Calculated properties

ordered Li3OCl0.5I0.5 (P4/mmm) | HSE06@PBE | computed band gap: 5.9 eV